- second transition state in the aqueous oxidation of the Si-Si bond of SiH(OH)-Si on an edge of a ten-atom cage cut from silicon and capped with H, as on a (100) face (a cluster model of silicon) by HO2⁻, 3 further explicit waters, etchant at 1 mol/L, multistep oxidation; at this point: Si-O forms, Si-Si breaks, O-O breaks and H transfer: ωB97M-V/SMD//B3LYP-D4 Wiberg bond index (WBI) for the Si-Si bond to the departing group 0.64, intrinsic atomic orbital (IAO) charge on the Si center 0.96 e, IAO charge q(Si) of the leaving atom -0.04 e
- gas-phase reaction [Mg(NMe2)2]2 → 2 Mg(NMe2)2: ωB97M(2)//PBE0-D3(BJ) (remark: not checked against measurements) heat of dissociation at 298 K 253.5 kJ mol⁻¹
- Ag (silver), substitutional Nb impurity (Nb_Ag): DFT (r2SCAN) (remark: the same calculation in PBEsol missed its lab check) one third of the trace of the isotropic elastic dipole tensor, Tr(P)/3 (positive if the defect expands the lattice) 1.4 eV
- amorphous oxide with a metal composition of In:Ga:Zn = 1:3:6, O atom (bonded to 3 Ga at 1.89 to 1.91 Å), undefected host, quenched structure no. 4: r2SCAN with semicore states (remark: such values missed their lab check; a learned potential made the glass) ¹⁷O quadrupolar coupling constant C_Q 5.78 MHz
- gas-phase reaction Sb(OMe)3 → Sb(OMe)2 + OMe: PBE0-D3(BJ) Sb-O bond length to the leaving ligand in the reactant 1.960 angstrom, Wiberg-Mayer bond order to the leaving group (total) 0.72, relaxed force constant of the bond that breaks 303 N/m, net charge on the dissociating ligand in the undissociated reactant from Bader analysis -0.65 e, vertical electronic dissociation energy (unrelaxed fragments) 326 kJ mol⁻¹
- silicon nitride wet-etch step in which water, aided by HF, cleaves the Si-N bond of the model cluster Si(NH₂)₂F-NHSiH₃ in aqueous solution, associative attack at 1 molar etchant, with 3 more water molecules included explicitly: LC-ωPBE-D3(BJ)/SMD//B3LYP-D4 (remark: this method missed its lab check) Gibbs free energy of intermediate 6 (adduct) relative to the separated reactants at 25 °C -63.6 kJ mol⁻¹, Gibbs energy of the seventh transition state relative to the separated reactants (Si-N breaks, 25 °C) -42.9 kJ/mol, product-complex free energy at 25 °C, referenced to the free reactants -78.6 kJ mol⁻¹
- reaction Al(acac)(CH3)* → Al(CH3)* + acac* on Ru(0001), acac: acetylacetonate: rev-vdW-DF2 (remark: this method missed its lab check) activation energy (E_a) relative to the adsorbed reactant state 1.17 eV
- LuCu2 in Imma, r2SCAN structure, axes a < b < c: HSE06 + Boltzmann transport with a constant mean free path (remark: the same calculation in r2SCAN missed its lab check) 1/(e·abs(mean R_H)) at 295 K 12.9 ×10²² cm⁻³, Hall mobility per nm of mean free path at 295 K 0.422 cm2/V·s
- hexagonal Co (cobalt) in P6₃/mmc, randomly distributed O interstitials, 6.2 for every 100 sites of the host lattice, starting from ferromagnetic order, stationary atoms, mean over transport directions, conductivities of both spins summed: r2SCAN + Kubo-Greenwood on PBEsol geometries (remark: not checked against measurements; spin mixing could raise it; this functional tends to overestimate metals' moments) ρ_res 54.9 micro-ohm cm, concentration-normalised residual resistivity of the defects 8.8 μΩ cm per % of sites
- amorphous In-Ga-Zn oxide (In:Ga:Zn = 1:1:2), Zn atom (bonded to 5 O; 3.41 Å from the defect) at an O vacancy (charge 0; the missing O was bonded to 2 In and 2 Zn; nearest metals Zn at 1.7 Å, In at 2.2 Å, In at 2.6 Å, Zn at 3.0 Å and Ga at 3.1 Å): LAK on r2SCAN geometries (remark: such values missed their lab check; a learned potential made the glass) ⁶⁷Zn NMR quadrupolar coupling parameter C_Q 30.2 MHz
- a-HfO₂ with a surface OH coverage of 6.7 per nm², tetrakis(tert-butoxo)hafnium adsorbed on a full inhibitor layer of trimethoxy(propyl)silane (bound by Si(nPr)(OMe)3 + H* → SiC5H13O2* + CH4O; 2.5 per nm²), 1.19 nm² periodic slab model: r2SCAN+rVV10 (remark: not checked against measurements; crowded by its periodic images; one patch of a glass that a learned potential made) molecular E_ads, negative for exothermic adsorption -0.92 eV
- SiMe3Cl adsorbed on β-Si3N4(0001) with 6.0 NH2 and 6.0 NH per nm², undissociated, 0.67 molecules/nm²: HSE06-D3//r2SCAN+rVV10 (remark: not checked against measurements) binding energy to the surface (negative if bound) -0.52 eV
- an isolated pair of neutral B and In atoms, lowest electronic state found: scalar-relativistic r2SCAN splitting between the two lowest-energy electron configurations found (R = 0.2 Å) 0.10 eV, splitting between the two lowest-energy electron configurations found (R = 0.25 Å) 0.46 eV, splitting between the two lowest-energy electron configurations found (R = 0.3 Å) 0.79 eV, splitting between the two lowest-energy electron configurations found (R = 0.35 Å) 0.16 eV, splitting between the two lowest-energy electron configurations found (R = 0.4 Å) 0.09 eV, splitting between the two lowest-energy electron configurations found (R = 0.45 Å) 0.62 eV
- reaction Al(N(CH3)2)2(EtCp)* → Al(N(CH3)2)2* + (EtCp)* on Al/Ni-terminated NiAl(110): optB88-vdW//rev-vdW-DF2 (remark: this method puts whole depositions too far uphill) Δ_rE for separately adsorbed species 0.27 eV
- gas-phase electron-impact dissociative ionization MoF₂Cl₃ + e⁻ → F⁺ + MoFCl₃ + 2e⁻: CCSD(T)//ωB97X-D3(BJ) (remark: not checked against measurements; some of this molecule's thresholds have a large triples correction) thermochemical threshold at 0 K 20.85 eV
- bare α-Al2O3(0001), O atom (bonded to H and C) of intact adsorbed EtCOOH, coverage 0.73 per nm²: PBEsol ΔSCF on r2SCAN+rVV10 geometries (remark: not checked against measurements; at best metastable, as a reacted form is lower; less sure, as electrons probably drifted into a level that the hole pulls down) core-level O 1s binding-energy shift (relative to O bonded to H and C in gaseous EtCOOH) 0.92 eV
- freestanding HfO₂ membrane with (1̄11) faces and 6 cation layers, derived from the monoclinic P21/c polymorph, clean surfaces, 2 Sm substituting for Hf and 1 O vacancy per 44 Å² cell, dopants in the subsurface (second) cation layer: PBEsol on r2SCAN+rVV10 geometries (remark: not checked against measurements) solution energy (taking up bixbyite Sm2O3 and giving off monoclinic HfO2) 0.465 eV per Sm, dopant-induced shift in the vacuum-level step ΔE_vac (dopant side minus far side) 0.00 eV
- CH₃C(CH₃)CH₃ adsorbed on the Al-terminated RuAl(100) surface: rev-vdW-DF2 nearest-neighbour C_ads–Al_surf distance 2.08 angstrom, length of the C–C bond in the adsorbed state 1.53 angstrom
- TaCl₂(OH)⁻ formation by electron attachment to gas-phase TaCl₃(OH) with loss of a neutral chlorine atom: PBE0-D3(BJ)//ωB97X-D3(BJ) (remark: not checked against measurements) thermochemical threshold at 0 K 3.43 eV
- perovskite-structured YAlO₃, Pnma, stress-free, axes a_pc ≤ b_pc ≤ c_pc: r2SCAN+rVV10 (remark: this method missed its lab check) ω_soft (E ∥ a) 228 1/cm, soft-mode frequency along the b axis 239 1/cm, polar soft-mode frequency ω_SM along c 239 1/cm, relative weight of the soft mode in the phonon part of the permittivity (E ∥ a) 0.65, soft-mode fraction of the ionic dielectric constant along b 0.32, soft-mode fraction of the ionic dielectric tensor component ε_ion,cc 0.32
- Sr/Ge co-substituted wurtzite GaN with cation-site fractions of 16.7% Sr and 16.7% Ge, zero pressure, one Ga₃₂Sr₈Ge₈N₄₈ SQS: r2SCAN+rVV10 (remark: not checked against measurements; linear only in small fields; linear only in small strains; functionals disagree widely) thickness-extensional coupling factor squared, k_t² 2.0 %
- amorphous form of Ga₂O₃, Ga atom (neighbours O at 1.86, 1.89, 1.89, 1.94 and 2.03 Å; nearest metal Ga at 2.66 Å; 3.52 Å from the defect) at an O vacancy (charge +1; the missing O was bonded to 2 Ga; nearest metals Ga at 1.7 Å, Ga at 1.9 Å, Ga at 3.0 Å, Ga at 3.5 Å and Ga at 3.6 Å): DFT (r2SCAN) (remark: a learned potential made the glass; this form is never the stable one in HSE06) s-like net spin within the atom's PAW radius -0.001 electrons, p contribution to the atom's net spin in its projector augmented-wave (PAW) sphere -0.001 electrons, atomic d spin population ρ_d within the PAW radius 0.000 electrons
- transformation of HF plus SiH(SiH₃)₃ into SiHF(SiH₃)₂ plus SiH₄ under aqueous conditions, 1 mol dm⁻³ in pure water, undissociated forms, no explicit solvent: DLPNO-CCSD(T)/CBS//B3LYP-D4 plus ωB97M-V/SMD solvation (remark: checked against only a few measurements; the continuum hydrates HF too weakly) reaction free energy at 25 °C -84.6 kJ mol⁻¹
- SiCl₂F₂* dissociation to SiCl₂F* + F* on the NiSi(111) surface exposing both Ni and Si: optB88-vdW//rev-vdW-DF2 (remark: the same calculation in rev-vdW-DF2 missed its lab check; the saddle is mainly another motion than the bond's breaking) activation energy (E_a) relative to the adsorbed reactant state 0.72 eV, E_TS − E(gas-phase reactant) 0.29 eV